DFT results

At the r²SCAN level, RbScO2(10-11) surface [R-3m, #166] (top layer half a layer of Rb, then O) shows an out-of-plane displacement of outer rubidium atoms (positive away from the slab centre) of 1.12 angstrom.
According to r²SCAN, Sr3Cu2Ga4(100) surface [C2/m, #12] (top layer half a layer of Sr, then Ga) has an out-of-plane displacement of outer strontium atoms (positive away from the slab centre) of -0.10 angstrom.
At the HSE level, the Ta-Mg pair (Ta_Hf–Mg_Hf) in monoclinic HfO2 [P21/c, #14] (remark: the host may rearrange around Mg_Hf–Ta_Hf(+1)) shows a transition level ε(+/−) measured from the VBM of 1.12 eV and a transition level ε(+/−) measured down from the CBM of 4.57 eV.
At the r2SCAN with HSE06 band edges level, V on Ta's site in Sr4Ta2O9 [P63/m] (remark: further charges may be stable) shows a N_unpaired (q = +2) of 0.00, a N_unpaired (q = +1) of 1, a N_unpaired (q = 0) of 0.00, a N_unpaired (q = -1) of 1, a N_unpaired (q = -2) of 2 and a N_unpaired (q = -4) of 2.
At the r²SCAN level, Ba2La3Si7(11-20) surface [P-62m, #189] (top layer Si, then Si and 2 La and, on the other side, top layer La, then 2 Si, 2 Si and Ba2Si) shows a surface energy γ̄ (mean of top and bottom surfaces) of 0.94 J/m2 and a mean surface stress (f_xx + f_yy)/2 (tension positive) of 0.5 N/m.
According to r2SCAN+rVV10, BiNi2Te2 [P63/mmc, #194] has a calculated monolayer band gap of 0.00 eV.
According to r2SCAN with HSE06 band edges, O on F's site in SrYF5 [C2/c] (site 4e at 0 0.88 0.25) has a photoluminescence linewidth at room temperature for recombination of a conduction-band electron with the defect in charge state 0 of 0.83 eV.
According to r²SCAN, a dilute Zn solute in Heusler Co2MnSi [Fm-3m] (remark: it replaces Mn; with a chemical potential of -1.0 eV for the replaced atom) has an E_sol relative to the pure solute element of 0.30 eV.